Computed values

OH-terminated α-cristobalite SiO2(101) bearing 4.9 single Si–OH groups per square nanometer, Cu atom (in C5HCuF6O2; bonded to 2 O, and to O of the surface) of the adsorbed product of the step O-H* + Cu(hfac)2 → O-Cu(hfac)* + Hhfac, coverage = 0.61/nm2 by HSE06 ΔSCF on r2SCAN+rVV10 geometries (remark: its lab check passed, but had no case like this; its calibration, in a metal, may not carry over; the product may have lower forms; less sure, as electrons probably drifted into a level that the hole pulls down; about the mean of a spin-split line; functionals disagree widely; less sure for a transition metal in a compound) => Cu 2p3/2 binding energy (referenced to the vacuum level of the adsorbate-free surface, calibrated to one measured line) 940.43 eV
amorphous indium-zinc oxide (5:1 In:Zn), In atom (bonded to 6 O at 2.08 to 2.29 Å), non-defective cell, melt-quench realization 6 by r2SCAN with semicore states (remark: such values missed their lab check, which had only other elements; a learned potential made the glass) => ¹¹⁵In quadrupole coupling C_Q (eQV_zz/h) -237 MHz
O interstitial at the Al-terminated θ-CuAl2(001)–N-terminated WC-type TaN(0001) coincidence interphase boundary, one impurity atom per 1.08 nm², near-coincidence match of 3:15 surface cells, in-plane rotation 15°, misfit accommodated by straining TaN 0.1% and -3.7% by r²SCAN (remark: this method missed its lab check; an idealized interface, with no sites tried inside the TaN; the fracture surfaces are metastable; the host has moments that may be an artifact; the conductor would break within itself first) => ΔW_sep per solute atom (Rice-Wang), solute on the TaN fracture surface, negative for embrittlement 1.58 eV, change in ideal work of separation per unit area on solute segregation, solute remaining on the TaN surface 0.23 J/m^2
P21/c monoclinic phase of HfO2 with Ca dopants on 3.12% of cation sites and W co-dopants on 3.12%, fully relaxed Hf30CaWO64 supercell, one special quasi-random structure by r²SCAN (remark: not checked against measurements) => calculated band gap (counting any defect levels) 2.64 eV
Al3 Ru2 (I4/mmm), unsupported Ø 0.47 nm nanowire with [100] axial orientation, made, 4 atoms/cell, cell formula Al2Ru2, 300 K, I ∥ wire axis by r²SCAN (remark: not checked against measurements; magnetic here, unlike the bulk, perhaps spuriously; functionals differ widely on its moments; another spin state competes) => ballistic conductance Gb with EF shifted by -0.2 eV 2.50 G₀, ballistic conductance Gb with EF shifted by -0.1 eV 2.53 G₀, ballistic conductance Gb with EF shifted by +0.1 eV 3.59 G₀, ballistic conductance Gb with EF shifted by +0.2 eV 4.27 G₀
monoclinic zirconia (P2_1/c), Cu incorporated on the Zr sublattice (Cu(Zr)), spin magnetic moments of 3 and 2 μB in charge states +2 and +1, respectively by HSE06 (remark: the same atoms are lower as another defect; the spin is unsure; the host also self-traps holes; such energies were too low in their lab check) => vertical absorption energy for exciting a valence band electron to the defect at charge +2 1.56 eV
amorphous In-Ga oxide (In:Ga = 3:1), Ga atom (neighbours O at 1.90, 1.98, 1.99, 2.03, 2.05 and 2.11 Å; nearest metal In at 3.04 Å; 2.22 Å from the defect) at interstitial H (charge +1; as a hydroxyl; nearest metals Ga at 2.2 Å, In at 2.6 Å, In at 3.0 Å, Ga at 3.1 Å and In at 3.2 Å) by HSE06 on r2SCAN geometries (remark: such values missed their lab check; a learned potential made the glass) => ⁷¹Ga quadrupole coupling C_Q (eQV_zz/h) -16.3 MHz, EFG asymmetry parameter η 0.80
Rh in place of one Ru atom 3.9 Å below the stepped Ru(10-15) surface by rev-vdW-DF2 (remark: this method missed its lab check on pure metals) => substitution energy of Rh for Ru relative to bulk Rh and bulk Ru -0.02 eV
amorphous indium-gallium oxide (1:5 In:Ga), 12 In atoms, non-defective cell, melt-quench realization 4 by r2SCAN with semicore states (remark: such values missed their lab check, which had only other elements; a learned potential made the glass) => average magnitude of the ¹¹⁵In quadrupole coupling constant C_Q over all In atoms 193 MHz, mean absolute ¹¹⁵In C_Q of the 4 InO5 sites 180 MHz, mean absolute ¹¹⁵In C_Q of the 8 InO6 sites 199 MHz
Al3 Ni2 (P-3m1), Cr diffusing by the vacancy mechanism, substituting for Al, as a complex with a vacant Al site by r²SCAN (remark: not checked against measurements) => binding energy of the solute–vacancy pair (positive values mean binding) 0.04 eV
anatase TiO2 (I41/amd) with Ge at 6.25% of the Ti positions and a dopant density of 1.8 × 10²¹ /cm³, periodic dopants in the neutral charge state, lattice vectors of the r2SCAN-relaxed undoped host, spin-orbit effects omitted by TASK on r2SCAN geometries (remark: not checked against measurements) => VBM energy of the doped crystal relative to the pristine VBM, after alignment at the host cores 0.021 eV, Bloch character retained by the valence band edge 99 %, proportion of the VBM wavefunction residing on Ge 0.0 %, conduction-band shift ΔEc relative to the undoped crystal, aligned at the host cores 0.070 eV, conduction-band-edge spectral weight after doping 89 %, proportion of the CBM wavefunction residing on Ge 0.0 %
polar orthorhombic hafnium oxide (Pca2_1), Zr incorporated on the Hf sublattice adjacent to La incorporated on the Hf sublattice (Zr(Hf)–La(Hf)), charge 0, spin 1/2, about C1 symmetry, nucleus: Hf with 7 O at 2.02 to 2.25 Å, 2.1 Å from the atom with the most spin by HSE06 (remark: a lower, rearranged state exists; the electron may be partly the host's own; the isotropic part lacks core polarization) => Hf-177 isotropic HFCC -25.2 MHz, dipolar ¹⁷⁷Hf hyperfine coupling constant T (A∥ = a_iso + 2T) -0.88 MHz
hexagonal molybdenum ditelluride, K incorporated on the Mo sublattice (K(Mo)) by r2SCAN+rVV10 => K–Te nearest-neighbour bond length for charge +1 2.98 Å, K dopant offset from the lattice site at q = +1 0.33 Å, K–Te nearest-neighbour bond length for charge 0 2.98 Å, K dopant offset from the lattice site at q = 0 0.34 Å, K–Te nearest-neighbour bond length for charge -1 3.00 Å, K dopant offset from the lattice site at q = -1 0.17 Å
one Sb atom on a substrate-free GaS single layer with an isolated S vacancy in the uppermost S plane, at its most stable site by r2SCAN+rVV10 => height above the mid-plane of the sheet 2.44 Å, Bader charge on the Sb atom -0.20 e, Hirshfeld magnetic moment of Sb 0.47 μB, total spin magnetic moment 1 μB, closest Sb–Ga distance 2.55 Å
HfZrO4 (Pc), Al on Hf's site next to N on O's site, polar orthorhombic phase, Hf and Zr in alternate (001) planes, charge +3, spin 1/2, on the O site with 2 Hf and 1 Zr at a mean 2.11 Å, about C1 symmetry, nucleus: Al with 4 O at 1.79 to 1.89 Å, 1 N at 1.94 Å, 1 Hf at 2.91 Å and 1 Zr at 2.93 Å, part of the defect, 1.94 Å from the atom with the most spin by PBEsol on HSE06 geometries => aluminum-27 nuclear quadrupole coupling eQV_zz/h 12.3 MHz, site spin magnetisation (Voronoi-cell integration) 0.018 electrons
the aqueous equilibrium [Al(H2O)6]³⁺ + C8H4O4²⁻ ⇌ [Al(C8H4O4)(H2O)4]⁺ + 2 H2O, ligand, in any protonation state: phthalate by LC-ωPBE-D3(BJ)/SMD//B3LYP-D4 with no outer waters (remark: the same calculation in ωB97M-V/SMD missed its lab check; the method's mean absolute error on like measurements is 10.4 log units) => log10 K_assoc at T = 25 °C 22.0
2H-WSe2 (P63/mmc), Re on W's site, net spin 1 μB at charge 0 and 0 μB at charge -1 by HISS (remark: a lower electronic state was found; such values missed their lab check) => Franck–Condon shift dFC in charge state 0, from the geometry of charge state -1 0.23 eV, electron–phonon coupling strength (Huang–Rhys factor) in charge state 0, from the geometry of charge state -1 16, effective mode energy in charge state 0, one-dimensional 0/-1 configuration coordinate 14 meV, Franck–Condon shift dFC in charge state -1, from the geometry of charge state 0 0.23 eV, electron–phonon coupling strength (Huang–Rhys factor) in charge state -1, from the geometry of charge state 0 14, effective mode energy in charge state -1, one-dimensional 0/-1 configuration coordinate 16 meV
Ni3Si (Pm-3m), Os on Ni's site, rich limits set by the pure elements or spontaneous vacancies, ignoring other compounds by PBEsol on r2SCAN geometries (remark: not checked against measurements) => solution energy of Os under Ni-rich conditions, relative to bulk Os 1.41 eV, solution energy of Os under Si-rich conditions, relative to bulk Os 0.71 eV
aluminum nitride, interstitial Zn atom (Zn(i)), uncharged by r2SCAN + T-matrix (remark: not checked against measurements) => lowest-lying phonon scattering resonance frequency, phase-shift derived, sharp or broad 2.6 THz
CN overlayer on the Al/Cu-terminated η2-CuAl(001) surface, indexed with b < c < a, simulation cell of 1.23 nm² in the surface plane by r2SCAN+rVV10//rev-vdW-DF2 (remark: not checked against measurements; lies above a mixture of thinner and denser layers in rev-vdW-DF2) => integral formation energy per adsorbate at 4.9 nm⁻² coverage, vs. CH4(g), NH3(g) and H2(g) 2.49 eV
single Zr atom adsorbed at an A-type, square-microfaceted step of Ti(0001) by r2SCAN+rVV10 (remark: this method missed its lab check on barriers) => ledge diffusion barrier, hopping at the foot of the step 0.516 eV, activation energy for hopping down over the step edge, starting at the upper edge 1.407 eV, step-edge exchange barrier for downward transport, referenced to the adatom at the upper edge 0.644 eV
platinum (Fm-3m), kink in a close-packed, triangular-microfaceted step of type B bounding the (111) terrace, using the kinked (17 19 9) surface without reconstruction, kink separation 12.5 Å, terraces of width 8.0 Å by r2SCAN+rVV10 on rescaled PBEsol geometries (remark: this method missed its lab check; not converged with the slab's thickness or the k-mesh) => kink energy 315 meV, average thermal kink spacing estimated at 25 °C for non-interacting kinks 29000 nm, average thermal kink spacing estimated at 200 °C for non-interacting kinks 310 nm, average thermal kink spacing estimated at 400 °C for non-interacting kinks 32 nm
non-crystalline In–Ga–Zn oxide with [In]:[Ga]:[Zn] = 1:1:2, O atom (neighbours Ga at 1.87 Å (which has 4 O), Zn at 1.95 Å (4 O), In at 2.11 Å (3 O); 3.5 Å from the defect) at an O vacancy holding one H (charge 0; as H on metal; the missing O was bonded to 1 In, 1 Ga and 2 Zn; nearest metals In at 1.6 Å, Zn at 2.3 Å, Zn at 2.4 Å, Ga at 2.4 Å and Ga at 3.5 Å) by r²SCAN (remark: not checked against measurements; a learned potential made the glass; this form is never the stable one in HSE06) => isotropic component of the ¹⁷O hyperfine tensor -65.9 MHz, ¹⁷O HFC tensor principal value of least magnitude -52.4 MHz, ¹⁷O hyperfine tensor eigenvalue of second-largest magnitude -52.8 MHz, principal ¹⁷O hyperfine coupling constant of largest magnitude -92.4 MHz
non-crystalline In–Ga–Zn oxide with [In]:[Ga]:[Zn] = 1:1:4, H atom (neighbours Ga at 1.68 Å (which has 3 O), Zn at 1.75 Å (3 O); nearest O at 2.78 and 2.83 Å) at an O vacancy holding one H (charge 0; as H on metal; the missing O was bonded to 1 Ga and 2 Zn; nearest metals Ga at 1.9 Å, Zn at 2.0 Å, Zn at 2.3 Å, In at 2.8 Å and Zn at 3.5 Å) by LAK on r2SCAN geometries (remark: a learned potential made the glass; it may ionize in a larger cell; this form is never the stable one in HSE06) => s contribution to the local spin moment in the PAW sphere 0.014 electrons